[PBEsol] monoclinic Cs5K3S2Se2 (Cm), under uniaxial strain of -2.4% in the [100] direction: softest optical mode frequency at q = 0 (negative if unstable) = 33.61 1/cm, one-third of the trace of the high-frequency dielectric tensor = 3.561, mean long-wavelength refractive index = 1.887
[r2SCAN] rhombohedral InGa6Sb7 (R3m): softest optical mode frequency at q = 0 (negative if unstable) = 25.68 1/cm, lattice thermal conductivity at 300 K, averaged over x, y and z = 16.55 W/m-K, basal-plane (⊥ c) lattice thermal conductivity at T = 300 K = 18.33 W/m-K, lattice thermal conductivity in the c direction at 300 K = 13.00 W/m-K, average κL at 300 K (isotopically pure) = 16.82 W/m-K
[PET-MAD-S 1.6 (machine-learned potential)] AgLaY (Cmcm): softest optical mode frequency at q = 0 (negative if unstable) = 42.25 1/cm
[r2SCAN] orthorhombic Nb5Pd (Cmmm), biaxial ε∥ = -1%, (010) plane: softest optical mode frequency at q = 0 (negative if unstable) = 111.2 1/cm